Computed values

crystal, system, method, remark, mean optical permittivity
"tetragonal (P42/nmc) Hf0.5Zr0.5O2 doped with Y on 6.25% of the cation sites, with compensating vacancies on 1.56% and uncompensated vacancies on 1.56% of the O sites", "zero stress, one Hf15Zr15Y2O62 special quasirandom structure (SQS)", LDA, not checked against measurements, 5.57
tetragonal P42/nmc HfO2 supercell with substitutional Ce clustered on adjacent positions making up 12.5% of the cation sublattice, unstrained Hf28Ce4O64 supercell, LDA, "not checked against measurements; the tetragonal cell is distorted, and is tetragonal only on average; the cell is held, and may deform if free", 5.55
monoclinic (P21/c) ZrO2 with Al on 3.12% and Y on 3.12% of cation sites and compensating vacancies on 1.56% of O sites, "zero stress, one Zr30AlYO63 special quasirandom structure (SQS)", LDA, not checked against measurements, 5.20
HfO2 in the tetragonal P42/nmc phase, "coherent with the (001) plane of the polar phase at +1% biaxial strain, in its own most stable orientation", r2SCAN, not checked against measurements, 4.70